Computed values

amorphous In-Ga-Zn-O (In:Ga:Zn = 1:1:4), O atom (bonded to 1 In and 3 Zn at 1.90 to 2.33 Å), pristine, quenched model 3
functional: HSE06 on r2SCAN geometries
remark: such values missed their lab check; a learned potential made the glass
oxygen-17 quadrupolar coupling C_Q: -1.07 MHz

amorphous phase of InGaZnO$_4$ (3 K/ps quench), O atom (bonded to 2 In and 2 Zn; 3.62 Å from the defect) at interstitial H (charge -1; as H on metal; nearest metals Ga at 1.6 Å, Zn at 2.0 Å, Ga at 2.7 Å, Ga at 2.8 Å and Zn at 3.0 Å)
functional: HSE06 on r2SCAN geometries
remark: such values missed their lab check; a learned potential made the glass; usually not the lowest form at this charge
oxygen-17 quadrupolar coupling C_Q: -2.41 MHz

amorphous oxide of In and Ga in the atomic ratio 1:5, O atom (bonded to 4 Ga; to 3 Ga without the defect; 3.11 Å from the defect) at an O vacancy holding one H (charge -1; as H on metal; the missing O was bonded to 3 Ga; nearest metals Ga at 2.1 Å, Ga at 2.2 Å, Ga at 2.3 Å, Ga at 3.1 Å and Ga at 3.7 Å)
functional: r2SCAN meta-GGA
remark: such values missed their lab check; a learned potential made the glass; metals trap two of the electrons, and in HSE06 such forms are almost never as stable as charge +1; includes a lasting rearrangement of the glass
oxygen-17 quadrupolar coupling C_Q: 2.80 MHz
electric-field-gradient (EFG) asymmetry η: 0.82

amorphous In-Ga-Zn-O (In:Ga:Zn = 1:3:2), O atom (bonded to 1 In and 3 Zn; 3.01 Å from the defect) at interstitial H (charge -1; as H on metal; nearest metals Ga at 1.6 Å, Ga at 2.5 Å, Zn at 2.8 Å, Zn at 2.9 Å and Zn at 3.4 Å)
functional: r2SCAN meta-GGA
remark: such values missed their lab check; a learned potential made the glass; usually not the lowest form at this charge; includes a lasting rearrangement of the glass
oxygen-17 quadrupolar coupling C_Q: -2.95 MHz
electric-field-gradient (EFG) asymmetry η: 0.59

amorphous In-Ga-Zn oxide (In:Ga:Zn = 3:1:2), O atom (bonded to 4 In at 2.09 to 2.19 Å), defect-free, quenched sample 4
functional: r2SCAN meta-GGA
remark: such values missed their lab check; a learned potential made the glass
oxygen-17 quadrupolar coupling C_Q: 2.28 MHz
electric-field-gradient (EFG) asymmetry η: 0.40

amorphous In-Ga-Zn-O (In:Ga:Zn = 2:1:1), O atom (bonded to 1 In and 2 Zn at 1.92 to 2.08 Å), pristine, quenched model 2
functional: HSE06 on r2SCAN geometries
remark: such values missed their lab check; a learned potential made the glass
oxygen-17 quadrupolar coupling C_Q: 2.80 MHz

amorphous In-Ga-Zn-O (In:Ga:Zn = 4:2:3), O atom (bonded to 2 Ga and 1 Zn at 1.83 to 1.96 Å), pristine, quenched model 2
functional: r2SCAN with semicore states
remark: such values missed their lab check; a learned potential made the glass
oxygen-17 quadrupolar coupling C_Q: 5.69 MHz

amorphous In-Ga-Zn-O (In:Ga:Zn = 5:1:3), O atom (bonded to 2 In, 1 Ga and 1 Zn at 1.95 to 2.32 Å), pristine, quenched model 1
functional: HSE06 on r2SCAN geometries
remark: such values missed their lab check; a learned potential made the glass
oxygen-17 quadrupolar coupling C_Q: 1.36 MHz